First-principles data

With r²SCAN+U+rVV10, we obtain for FeIrBr6 [P-31c] a hole mass (in the ab plane) of 3.9 m_e and a hole mass (along c) of 5.1 m_e.
Calculations on ordered CuIn<sub>0.5</sub>Al<sub>0.5</sub>Se<sub>0.5</sub>S<sub>1.5</sub> [No. 1] with DFT (r2SCAN) yield an electron mass (at 20° from b) of 0.18 m_e, an electron mass (at 24° from a) of 0.19 m_e and an electron mass (at 17° from the normal to the ab plane) of 0.21 m_e.
With r²SCAN+U+rVV10, we obtain for FePtCl6 [C2/c] a hole mass (along b) of 18 m_e.
Calculations on La2(HPO3)3 [Pnma] with DFT (r2SCAN) yield an elastic constant (C44) of 11.1 GPa, an elastic constant (C55) of 40.4 GPa and an elastic constant (C66) of 28.0 GPa.